Simulation summary

compound  functional  remark  static dielectric constant
(Al₂O₃)₀.₄₀₈(MgO)₀.₂₉₆(TiO₂)₀.₂₉₆ glass  r²SCAN  a learned potential made the glass  12.4
(HfO₂)₀.₇₈₇(ZrO₂)₀.₁₄₉(Nb₂O₅)₀.₀₆₄ glass  r²SCAN  a learned potential made the glass  20.8
Al₀.₅₉La₀.₂₆Hf₀.₁Y₀.₀₅O₁.₀₇N₀.₃₂ glass  r²SCAN  a learned potential made the glass  15.4
(GeO₂)₀.₇₁₄(SiO₂)₀.₂₀₅(Nb₂O₅)₀.₀₈₁ glass  r²SCAN  a learned potential made the glass  6.00
Hf₀.₇₆Al₀.₂₄O₁.₄₆₂N₀.₂₇₉ glass  r²SCAN  a learned potential made the glass  19.3
amorphous Si70Al30 oxynitride with 31% N  r²SCAN  a learned potential made the glass  6.73
Si₃₆Sb₁₀Se₄₀S₁₄ glass  r²SCAN  a learned potential made the glass  8.25
(GeO₂)₀.₃₉₂(SiO₂)₀.₃₄₂(B₂O₃)₀.₁₄₆(P₂O₅)₀.₁₂ glass  r²SCAN  a learned potential made the glass  4.97
(HfO₂)₀.₇₅₅(BaO)₀.₁₈₁(Al₂O₃)₀.₀₆₄ glass  r²SCAN  a learned potential made the glass  16.4
Ga₁₄As₄₈Se₃₈ glass  r²SCAN  a learned potential made the glass  14.1
Sn₁₅Ge₁₄Te₇₁ glass  r²SCAN  a learned potential made the glass  35.4
Si₀.₅₉B₀.₄₁O₀.₆₈₄N₀.₇₄₁ glass  r²SCAN  a learned potential made the glass  5.37